Simulation summary

We ran r²SCAN+rVV10 on Li$_{2}$CdSb [Fm$\bar{3}$m, No. 225] and found that its magnetic moment is 0.00 μ_B/atom. We ran r2SCAN meta-GGA on ScNiB$_{4}$ [Pbam, No. 55] and found that its magnetic moment is 0.00 μ_B/atom. We ran r2SCAN meta-GGA on AlMoO$_{4}$ [Cmmm, No. 65] and found that its magnetic moment is 0.00 μ_B/atom. We ran r2SCAN meta-GGA on TaSe$_{4}$ [P4/mcc, No. 124] and found that its magnetic moment is 0.00 μ_B/atom. We ran r2SCAN meta-GGA on Ti$_{2}$RuAl [P4/mmm, No. 123] (remark: the magnetic order is undecided) and found that its magnetic moment is 0.00 μ_B/atom. We ran r²SCAN+U on Zn2V4O9 [C2/c] (remark: the magnetic order is undecided) and found that its magnetic moment is 0.00 μ_B/atom. When zircon-type cerium(IV) silicate is calculated with HSE06 hybrid DFT, the magnetic moment is 0.00 μ_B/atom. We ran r²SCAN+rVV10 on YZrSn [I4/mmm, No. 139] and found that its magnetic moment is 0.50 μ_B/atom.